Cd5SSe4 (Imm2), neutral Cd vacancy (next to 4 Se), 30-atom cell, from the pure elements
functional: r²SCAN
E_form: 3.89 eV

IrSn (P-3m1), neutral antisite Sn on the Ir sublattice, 36-atom cell, Ir-rich growth conditions
functional: PBE
remark: doubtful
E_form: 1.92 eV

ordered CdS0.5Se0.5 (P3m1), neutral antisite Se on the S sublattice (site 2 of 2), 32-atom supercell, referenced to the pure elements
functional: PBEsol
E_form: 0.13 eV

ordered Ta0.5Nb0.5P (Cm), neutral Ta-site vacancy (site 3 of 3), 36-atom supercell, referenced to the pure elements
functional: PBEsol
E_form: 4.62 eV

TlGaPAs (R3m), neutral H interstitial, 28-atom cell, from the pure elements
functional: PBEsol+D3(BJ)
remark: doubtful: it includes the strain energy of another functional's geometry
E_form: 0.98 eV

MnZnTe2 (P-4m2), neutral Mn vacancy, 32-atom cell, from the pure elements
functional: PET-OMat-S+D3(BJ) (machine-learned potential)
E_form: 0.68 eV

ordered Zr0.5Ti0.5S2 (P-3m1), neutral Zr-site vacancy, 24-atom supercell, referenced to the pure elements
functional: PBE+D3(BJ)
E_form: 8.94 eV

Ge2As2Te5 (P-3m1), neutral antisite Te on the As sublattice, 36-atom supercell, referenced to the pure elements
functional: PBE
remark: doubtful: it includes the strain energy of another functional's geometry
E_form: 0.66 eV

ordered Hf0.25Ti0.75O2 (Cm), neutral O-site vacancy (site 1 of 8), 36-atom supercell, referenced to the pure elements
functional: PBEsol
E_form: 5.08 eV

2H epsilon-GaSe, neutral Ga-site vacancy (site 2 of 2), -0.75% biaxial (0001) strain, 32-atom supercell, Se-rich conditions
functional: PBE+D3(BJ)
remark: doubtful
E_form: 1.43 eV

SnSi3O8 (C2), neutral Si interstitial, 24-atom cell, from the pure elements
functional: SCAN
remark: doubtful: it includes the strain energy of another functional's geometry
E_form: 0.99 eV

ordered Ge0.125Si0.875 (I-42m), neutral Si-site vacancy (site 1 of 3), 32-atom cell, Ge-rich growth conditions
functional: r²SCAN
E_form: 3.87 eV

Na3ZrF8 (Cmcm), neutral antisite Zr on the Na sublattice (site 2 of 2), 24-atom supercell, referenced to the pure elements
functional: PBE
E_form: -7.08 eV

ordered WS1.5Se0.5 (P3m1), neutral W-site vacancy (next to 6 S), 24-atom supercell, referenced to the pure elements
functional: PBE+D3(BJ)
E_form: 6.38 eV

WTaS4 (P-3m1), neutral antisite S on the W sublattice, 48-atom supercell, referenced to the pure elements
functional: r²SCAN
remark: doubtful: it includes the strain energy of another functional's geometry
E_form: 6.67 eV

MgZn2O3 (P3m1), neutral O-site vacancy (site 4 of 6), 36-atom supercell, referenced to the pure elements
functional: PBEsol
E_form: 3.83 eV

Nb8As3P5 (Cm), neutral As interstitial, 32-atom cell, from the pure elements
functional: PBEsol
E_form: 3.96 eV

Fe (I4/mmm), neutral native Fe interstitial, -1% biaxial (001) strain, 32-atom supercell, elemental reference states
functional: SevenNet-l3i5 (machine-learned potential)
E_form: 3.21 eV

211 MAX phase Zr2AlC, neutral antisite Zr on the Al sublattice, 32-atom supercell, referenced to the pure elements
functional: PBEsol
E_form: 0.91 eV

Ge3Si2C (P3m1), neutral C-site vacancy, 24-atom supercell, referenced to the pure elements
functional: MACE-MPA-0 (machine-learned potential)
E_form: -1.52 eV

Mn5O8 (C2/m), neutral H interstitial, 26-atom cell, Mn-rich
functional: PBE
remark: doubtful: this method may have relaxed the cell to another structure than the given one
E_form: 0.02 eV

ordered Hf0.5Ti0.5O2 (Pmc21), neutral Ti-site vacancy, 24-atom supercell, referenced to the pure elements
functional: r²SCAN
E_form: 16.40 eV

ordered Cd0.5Zn0.5Te (R3m), neutral antisite Cd on the Te sublattice (next to 3 Cd and 1 Zn), 28-atom supercell, referenced to the pure elements
functional: r²SCAN
remark: doubtful: it includes the strain energy of another functional's geometry
E_form: 3.36 eV

Sb2Te3 (Pnma), neutral Sb vacancy (7-fold site), 40-atom cell, Te-rich
functional: PBEsol+D3(BJ)
remark: doubtful: it includes the strain energy of another functional's geometry
E_form: 2.07 eV

ZnSnBi2 (R3m), neutral Sn vacancy, 28-atom cell, from the pure elements
functional: PBE
E_form: 1.31 eV

Li6Cl5Br (P2/m), neutral Li-site vacancy (site 4 of 4), 24-atom supercell, referenced to the pure elements
functional: PBE+D3(BJ)
E_form: 4.79 eV

B1 TiC, neutral Ti-site vacancy, 32-atom cell, Ti-rich growth conditions
functional: PBE
remark: doubtful: it includes the strain energy of another functional's geometry
E_form: 8.68 eV

NbMoS4 (Pmma), neutral Nb-site vacancy, 24-atom supercell, referenced to the pure elements
functional: PBE+D3(BJ)
E_form: 6.71 eV

Ge3SiO8 (P2), neutral F interstitial, 24-atom cell, from the pure elements
functional: PBE
E_form: 3.77 eV

Sc2GaAlN4 (P3m1), neutral N-site vacancy (next to 4 Sc), 32-atom supercell, referenced to the pure elements
functional: PET-OMat-S (machine-learned potential)
E_form: 3.83 eV

AlGa3B2P6 (Pm), neutral antisite P on the Ga sublattice (site 2 of 3), 24-atom supercell, referenced to the pure elements
functional: PBEsol+D3(BJ)
remark: doubtful: it includes the strain energy of another functional's geometry
E_form: 1.88 eV

ordered Zr0.5Ti0.5N (R-3m), neutral Ti-site vacancy, 32-atom supercell, referenced to the pure elements
functional: PBEsol
E_form: 3.98 eV